Simulation summary

CFe2 (Pnnm) | LDA | calculated Eg: 0.00 eV
In8P3As5 (Pm), +1% biaxial strain in the (001) plane | HSE06 | calculated lowest direct bandgap: 0.620 eV
AlAs6Ga2In3 (P-4m2), +1.2% uniaxial strain along [100] | PBEsol | E_strained − E_unstrained: 0.959 meV per atom | σ_uniaxial (tensile > 0): 1.017 GPa
4H-CSi, -2% uniaxial strain along [0001] | PBEsol | lowest optical phonon frequency at Γ (imaginary shown as negative): 188.6 cm⁻¹ | one-third of the trace of the high-frequency dielectric tensor: 7.114 [measured: unstrained CSi (4H, P63mc): electronic permittivity = 6.78 (along c)]
WMoSeTe2S (P3m1), +1.5% biaxial strain in the (0001) plane | rev-vdW-DF2 | harmonic average of the effective mass of holes over crystal directions: 0.957 m0 | E_strained − E_unstrained: 5.624 meV per atom | ⟨σ∥⟩ (tension positive): 2.760 GPa
GeSSe, 2D sheet, +2.4% uniaxial strain in its plane, at right angles to a shortest lattice vector, other dimensions held | CHGNet 0.3.0 (machine-learned potential) (remark: without LO-TO splitting) | ω_max(Γ): 316 cm⁻¹
ordered CdSe0.5Te0.5 (R3m), on the lattice of Hg2SeTe | r²SCAN (remark: without LO-TO splitting) | ω_max(Γ): 169 cm⁻¹
Li2MgHg (Fm-3m) | PBEsol | heat of formation: -0.46 eV per atom
K2BiAsSnS6 (P3), +2% biaxial strain in the (0001) plane | PET-OMat-S (machine-learned potential) | E_strained − E_unstrained: 5.064 meV per atom | ⟨σ∥⟩ (tension positive): 1.421 GPa
ordered Hg0.5Zn0.5S (P3m1) | PBEsol | unit cell dimension a: 3.953 Å | lattice parameter c: 13.14 Å | calculated density: 6.162 g/cm³ | mean nearest-neighbour (NN) spacing: 2.394 Å | shortest S–neighbor distance in the first coordination shell: 2.304 Å | longest center-to-vertex distance in the S coordination polyhedron: 2.518 Å
AgO (P42/mmc), +1.6% biaxial strain in the (001) plane, other dimensions held | PBEsol (remark: without LO-TO splitting) | ω_max(Γ): 451 cm⁻¹
VZr (Cmmm) | r²SCAN (remark: doubtful) | volume per atom: 18.9 Å^3/atom
GaPt2Sb (Pmn21) | PBE (remark: doubtful: it includes the strain energy of another functional's geometry) | heat of formation: -0.49 eV per atom
ordered In0.4Ga0.6As (C2) | PBEsol | calculated Eg: 0.00 eV [measured: In0.4Ga0.6As (alloy, F-43m): band gap = 0.9 eV (polycrystal, direct, n-type, extrapolated to 0 K, optical absorption)]
GeMgO2 (P4/nmm) | LDA | volume per atom: 12.7 Å^3/atom
LiHO (Pmc21) | PBE (remark: doubtful) | harmonic average of the effective mass of holes over crystal directions: 2.026 m0
B2NP (R3m), +1% biaxial strain in the (0001) plane | PBE | calculated lowest direct bandgap: 1.304 eV
As2Ca2OSr2 (Imm2) | SevenNet-0 (machine-learned potential) (remark: without LO-TO splitting) | ω_max(Γ): 343 cm⁻¹
GeCO4 (F-43m) | PBE | bulk modulus K: 152 GPa
Ge2O8SiSn (Imm2), at 4 GPa | mBJ | harmonic average of the effective mass of holes over crystal directions: 1.633 m0
ordered Ge0.5Si0.5C (P3m1) | GW (G0W0@PBE) | calculated Eg: 2.42 eV
CoCsF4Rb (Pnma) | r²SCAN | maximum spin magnetic moment on a single atom: 2.690 μ_B
SeTeV, 2D sheet, +2% uniaxial strain along a shortest lattice vector | r2SCAN+rVV10 | E_vac − E_CBM: 5.12 eV
rutile (O2Ti), -1.2% uniaxial strain along [001] | GFN1-xTB (tight binding) | calculated Eg: 1.52 eV [measured: unstrained O2Ti (rutile, P42/mnm): band gap = 3.05 eV (approximate)]